DFT results

r²SCAN predicts that intermetallic Hf₂Mo₃Cr in R-3m has a hafnium electric field gradient (Vzz) of -3.52 ×10²¹ V/m², a η of the EFG at Hf of 0.00, a Hf quadrupolar coupling magnitude of 287 MHz, a maximum hafnium nuclear quadrupole resonance (NQR) frequency of 61.5 MHz, a molybdenum electric field gradient (Vzz) of -3.78 ×10²¹ V/m² and a η of the EFG at Mo of 0.88.
r2SCAN+U+rVV10 gives InTi₂I₆ (indium titanium iodide) in C2 a calculated energy gap of 0.7 eV.